Computed values

tetragonal ordered W₀.₅Mo₀.₅O₃ (P4/nmm), (110)-plane biaxial strain: -0.5%
functional: PBEsol
lowest zone-center optical phonon frequency (negative if imaginary): -213.4 1/cm

AlBN2 (P3m1)
functional: r²SCAN
lowest zone-center optical phonon frequency (negative if imaginary): 318.2 1/cm

SnSe, sheet, +4.8% biaxial strain in its plane
functional: SevenNet-0 (machine-learned potential)
lowest zone-center optical phonon frequency (negative if imaginary): 42.46 1/cm

rhombohedral SnPbSb₂ (R3m)
functional: PBE
lowest zone-center optical phonon frequency (negative if imaginary): 43.61 1/cm

SbAl3PAs3 (Pm)
functional: PET-OMAD-S (machine-learned potential)
lowest zone-center optical phonon frequency (negative if imaginary): 56.17 1/cm

orthorhombic TaPb₂ScO₆ (Pmm2)
functional: MACE-MPA-0+D3(BJ) (machine-learned potential)
lowest zone-center optical phonon frequency (negative if imaginary): -75.34 1/cm

cubic Al₂YLaO₆ (Fm3̄m)
functional: PBEsol
lowest zone-center optical phonon frequency (negative if imaginary): -236.4 1/cm

trigonal ordered BiTe₀.₅Se₀.₅ (P3m1)
functional: PET-OMAD-S+D3(BJ) (machine-learned potential)
lowest zone-center optical phonon frequency (negative if imaginary): 23.58 1/cm

Ca2TiSnO6 (P4/mmm)
functional: PBE
lowest zone-center optical phonon frequency (negative if imaginary): -175.0 1/cm

L12 Ir₃Zr (Pm3̄m), (001)-plane biaxial strain: +1%
functional: PBE
remark: doubtful: differences from other cells or methods may come from unequal k-meshes, smearings or other settings
lowest zone-center optical phonon frequency (negative if imaginary): 129.6 1/cm

PdCo3 (R-3m)
functional: PET-OMat-S (machine-learned potential)
lowest zone-center optical phonon frequency (negative if imaginary): 80.43 1/cm

Rb2PtH6 (Fm-3m)
functional: PBEsol
lowest zone-center optical phonon frequency (negative if imaginary): 76.29 1/cm
mean electronic dielectric constant ε∞: 2.804
direction-averaged n(0): 1.675
refractive index difference ne − no: 0.000

hexagonal BeNaSb (P6₃/mmc), (0001)-plane biaxial strain: -1.6%
functional: PBEsol
lowest zone-center optical phonon frequency (negative if imaginary): 49.09 1/cm

α-NaOH
functional: PBE
lowest zone-center optical phonon frequency (negative if imaginary): -146.1 1/cm

orthorhombic BN (Fmm2), +2.4% (010) biaxial strain, out-of-plane dimension fixed
functional: rev-vdW-DF2
lowest zone-center optical phonon frequency (negative if imaginary): 750.9 1/cm

2H-Ag, +1% strain applied along the [0001] axis
functional: PBE
lowest zone-center optical phonon frequency (negative if imaginary): 62.50 1/cm

tetragonal Co₂IrNb (P4/mmm)
functional: LDA
lowest zone-center optical phonon frequency (negative if imaginary): 150.7 1/cm

tetragonal Al₂Ru₄NbTi (P4/mmm)
functional: PBEsol
lowest zone-center optical phonon frequency (negative if imaginary): 151.2 1/cm

hexagonal BeZrSi (P6₃/mmc), (101̄0)-plane biaxial strain: -1.5%
functional: PBEsol
lowest zone-center optical phonon frequency (negative if imaginary): 189.1 1/cm

SnSiC2 (P-6m2), on the lattice of GeSiC2
functional: LDA
lowest zone-center optical phonon frequency (negative if imaginary): -391.1 1/cm

cubic ordered Si₀.₆₂₅Ge₀.₃₇₅ (P4̄3m), ε = -2.25% along [110], all other strain components zero
functional: PBEsol
lowest zone-center optical phonon frequency (negative if imaginary): 86.98 1/cm

monoclinic ZnCdMgO₃ (Cm), shear strain of +4.5% between the [010] and [001] directions
functional: SevenNet-l3i5 (machine-learned potential)
lowest zone-center optical phonon frequency (negative if imaginary): 87.98 1/cm

trigonal ordered Hg₀.₅Zn₀.₅S (P3m1), at 1 GPa
functional: PBEsol
lowest zone-center optical phonon frequency (negative if imaginary): 34.44 1/cm

tetragonal MnTiCa₂O₆ (P4/mmm)
functional: SevenNet-l3i5 (machine-learned potential)
remark: not the ground state
lowest zone-center optical phonon frequency (negative if imaginary): -107.5 1/cm

trigonal ordered CuIn₀.₅Ga₀.₅O₂ (P3̄m1), (0001)-plane biaxial strain: +1.2%
functional: MACE-MPA-0+D3(BJ) (machine-learned potential)
lowest zone-center optical phonon frequency (negative if imaginary): 42.06 1/cm

AlGa3N4 (P3m1), -0.75% uniaxial strain along [11-20]
functional: PBEsol
lowest zone-center optical phonon frequency (negative if imaginary): 105.6 1/cm

smithsonite (ZnCO₃), -3.6% strain applied along the [0001] axis
functional: PBEsol
lowest zone-center optical phonon frequency (negative if imaginary): 143.8 1/cm
mean electronic dielectric constant ε∞: 3.518
direction-averaged n(0): 1.875
refractive index difference ne − no: -0.272
experiment: unstrained ZnCO3 (R-3c): refractive index = 1.7; unstrained ZnCO3 (smithsonite, R-3c): size of the birefringence = 0.225 (at 589 nm, uniaxial negative)

Cd4ZnO5 (I4/mmm)
functional: PBE
lowest zone-center optical phonon frequency (negative if imaginary): -154.2 1/cm

InTe-II, -1% strain applied along the [001] axis
functional: PET-OMat-S (machine-learned potential)
lowest zone-center optical phonon frequency (negative if imaginary): 62.12 1/cm

CdTe, +3% (111) biaxial strain, out-of-plane dimension fixed
functional: bond-order (force field)
lowest zone-center optical phonon frequency (negative if imaginary): 171.1 1/cm

cubic TiBiO₃ (Pm3̄m)
functional: PBEsol
lowest zone-center optical phonon frequency (negative if imaginary): -75.74 1/cm

orthorhombic MoNb (Cmmm)
functional: LDA
lowest zone-center optical phonon frequency (negative if imaginary): 197.1 1/cm